compound	space group	system	method	total spin moment per cell [μB]	largest local spin magnetic moment μ_spin [μB]
AgCuF6	R-3, no. 148	Au-on-Cu substitution, 1 out of 4	SCAN+rVV10	2	1.046